Calculated properties

According to DD-r2SCAN, interstitial Be in diamond cubic Si (Fd-3m) (net spin 1 μB at charge +1 and 0 μB at charge 0, in a metastable form at charge 0) (remark: such values missed their lab check) has a relaxation energy (charge +1, from the geometry of charge 0) of 0.05 eV, a Huang Rhys factor (charge +1, from the geometry of charge 0) of 1.8, an effective phonon energy (charge +1, along the +1/0 configuration coordinate) of 26 meV, a relaxation energy (charge 0, from the geometry of charge +1) of 0.04 eV, a Huang Rhys factor (charge 0, from the geometry of charge +1) of 1.7 and an effective phonon energy (charge 0, along the +1/0 configuration coordinate) of 24 meV.
According to HSE, a Se substitutional on O (SeO) in α-aluminium oxide (R-3c, no. 167) (net spin 1 μB at charge +5 and 0 μB at charge +4) (remark: it has rearranged away from the named sites; an unsure charge correction; such values missed their lab check) has a relaxation energy (charge +5, from the geometry of charge +4) of 1.29 eV, a Huang Rhys factor (charge +5, from the geometry of charge +4) of 31, an effective phonon energy (charge +5, along the +5/+4 configuration coordinate) of 33 meV, a relaxation energy (charge +4, from the geometry of charge +5) of 1.31 eV, a Huang Rhys factor (charge +4, from the geometry of charge +5) of 26 and an effective phonon energy (charge +4, along the +5/+4 configuration coordinate) of 41 meV.
According to HSE, a W substitutional on Zr (WZr) in m-zirconium oxide (net spin 2 μB at charge 0 and 3 μB at charge -1) (remark: from an extrapolated curve; such values missed their lab check) has a relaxation energy (charge -1, from the geometry of charge 0) of 1.23 eV and a Huang Rhys factor (charge -1, from the geometry of charge 0) of 42.
At the DD-r2SCAN level, a Se substitutional on N (SeN) in beta-trisilicon tetranitride (on the N site with 3 Si neighbours at a mean 1.73 Å, net spin 0 μB at charge +1 and 1 μB at charge 0, in a metastable form at charge +1) (remark: one charge is never the lowest (negative U); from an extrapolated curve; such values missed their lab check) shows a relaxation energy (charge 0, from the geometry of charge +1) of 2.20 eV.
At the r²SCAN level, interstitial Ti in monoclinic HfO2 (P21/c) (net spin 0 μB at charge +4 and 1 μB at charge +3) (remark: such values missed their lab check) shows a relaxation energy (charge +4, from the geometry of charge +3) of 1.25 eV, a Huang Rhys factor (charge +4, from the geometry of charge +3) of 36, an effective phonon energy (charge +4, along the +4/+3 configuration coordinate) of 30 meV, a relaxation energy (charge +3, from the geometry of charge +4) of 1.14 eV, a Huang Rhys factor (charge +3, from the geometry of charge +4) of 41 and an effective phonon energy (charge +3, along the +4/+3 configuration coordinate) of 23 meV.
According to r²SCAN, an Ag substitutional on Si (AgSi) in 4H-carborundum (on the hexagonal site of Si, net spin 2 μB at charge +1 and 3 μB at charge 0) (remark: such values missed their lab check) has a relaxation energy (charge +1, from the geometry of charge 0) of 0.15 eV, a Huang Rhys factor (charge +1, from the geometry of charge 0) of 1.8, an effective phonon energy (charge +1, along the +1/0 configuration coordinate) of 53 meV, a relaxation energy (charge 0, from the geometry of charge +1) of 0.17 eV, a Huang Rhys factor (charge 0, from the geometry of charge +1) of 2.2 and an effective phonon energy (charge 0, along the +1/0 configuration coordinate) of 58 meV.
At the HSE level, the O vacancy (VO) in quartz (silicon(IV) oxide) (P3_221, no. 154) (net spin 0 μB at charge +2 and 1 μB at charge +1) (remark: one charge is never the lowest (negative U); such values missed their lab check) shows a relaxation energy (charge +2, from the geometry of charge +1) of 2.28 eV and a relaxation energy (charge +1, from the geometry of charge +2) of 2.81 eV.
According to HSE, a vacancy of O next to a vacancy of O in wurtzite ZnO (P63mc) (net spin 1 μB at charge +3 and 0 μB at charge +2) (remark: one charge is never the lowest (negative U); the pair isn't bound at some charges; such values missed their lab check) has a relaxation energy (charge +3, from the geometry of charge +2) of 0.99 eV, a Huang Rhys factor (charge +3, from the geometry of charge +2) of 63, an effective phonon energy (charge +3, along the +3/+2 configuration coordinate) of 13 meV, a relaxation energy (charge +2, from the geometry of charge +3) of 1.07 eV, a Huang Rhys factor (charge +2, from the geometry of charge +3) of 49 and an effective phonon energy (charge +2, along the +3/+2 configuration coordinate) of 19 meV.
At the HSE level, a Se substitutional on O (SeO) in indium gallium zinc oxide (P2/m, no. 10) (with its cations ordered, on the O site with 1 Ga + 3 In neighbours at a mean 2.15 Å, net spin 0 μB at charge +6 and 1 μB at charge +5, in a metastable form at charge +6) (remark: it has rearranged away from the named sites; the same atoms are lower as another defect; a lower electronic state was found; one charge is never the lowest (negative U); an unsure charge correction; such values missed their lab check) shows a relaxation energy (charge +6, from the geometry of charge +5) of 2.54 eV.
At the DD-r2SCAN level, a Cu substitutional on Hf (CuHf) in ordered Hf0.5Zr0.5O2 (Pc, no. 7) (net spin 3 μB at charge 0 and 2 μB at charge -1) (remark: the same atoms are lower as another defect; the spin is unsure; such values missed their lab check) shows a relaxation energy (charge 0, from the geometry of charge -1) of 1.24 eV, a Huang Rhys factor (charge 0, from the geometry of charge -1) of 39, an effective phonon energy (charge 0, along the 0/-1 configuration coordinate) of 27 meV, a relaxation energy (charge -1, from the geometry of charge 0) of 1.23 eV, a Huang Rhys factor (charge -1, from the geometry of charge 0) of 36 and an effective phonon energy (charge -1, along the 0/-1 configuration coordinate) of 29 meV.
According to HISS, N at an interstitial site (N(i)) in monoclinic gallia (net spin 2 μB at charge +1 and 1 μB at charge 0, in a metastable form at charge +1) (remark: such values missed their lab check) has a relaxation energy (charge +1, from the geometry of charge 0) of 1.50 eV, a Huang Rhys factor (charge +1, from the geometry of charge 0) of 37, an effective phonon energy (charge +1, along the +1/0 configuration coordinate) of 36 meV, a relaxation energy (charge 0, from the geometry of charge +1) of 1.67 eV, a Huang Rhys factor (charge 0, from the geometry of charge +1) of 35 and an effective phonon energy (charge 0, along the +1/0 configuration coordinate) of 43 meV.
At the DD-r2SCAN level, interstitial H in zinc-blende SiGe (F-43m) (an ordered alloy, net spin 0 μB at charge +1 and 1 μB at charge 0, in a metastable form at charge 0) (remark: one charge is never the lowest (negative U); such values missed their lab check) shows a relaxation energy (charge +1, from the geometry of charge 0) of 0.07 eV, a Huang Rhys factor (charge +1, from the geometry of charge 0) of 2.9, an effective phonon energy (charge +1, along the +1/0 configuration coordinate) of 24 meV, a relaxation energy (charge 0, from the geometry of charge +1) of 0.06 eV, a Huang Rhys factor (charge 0, from the geometry of charge +1) of 2.8 and an effective phonon energy (charge 0, along the +1/0 configuration coordinate) of 22 meV.
According to DD-r2SCAN, Si on N's site in wurtzite GaN (P63mc) (net spin 1 μB at charge +2 and 2 μB at charge +1, in a metastable form at charge +2) (remark: one charge is never the lowest (negative U); the same atoms are lower as another defect; such values missed their lab check) has a relaxation energy (charge +2, from the geometry of charge +1) of 0.46 eV, a Huang Rhys factor (charge +2, from the geometry of charge +1) of 12, an effective phonon energy (charge +2, along the +2/+1 configuration coordinate) of 30 meV, a relaxation energy (charge +1, from the geometry of charge +2) of 0.56 eV, a Huang Rhys factor (charge +1, from the geometry of charge +2) of 13 and an effective phonon energy (charge +1, along the +2/+1 configuration coordinate) of 37 meV.
According to r²SCAN, a N-on-Al antisite defect (NAl) in w-aluminium nitride (net spin 1 μB at charge -3 and 0 μB at charge -4, in a metastable form at charge -3) (remark: an unsure charge correction; such values missed their lab check) has a relaxation energy (charge -3, from the geometry of charge -4) of 1.44 eV and a relaxation energy (charge -4, from the geometry of charge -3) of 1.11 eV.